DFT results

HSE06 run on trigonal Nb2Ba3LiO9 (No. 164), neutral He in an interstitial position, relative to the pure elements, supercell of 30 atoms (remark: doubtful: it includes the strain energy of another functional's geometry) finished: formation energy E_f = -1.65 eV